| compound | case | functional | shortest bond from adsorbate C to surface Rh [Å] | C-C bond length within the adsorbate [Å] | C-H bond length within the adsorbate [Å] |
|---|---|---|---|---|---|
| CCHC adsorbed on Rh(111) with a precoverage of 4.0 CO nm⁻² | in-plane cell area 1.01 nm² | rev-vdW-DF2 | 1.93 | 1.45 | 1.10 |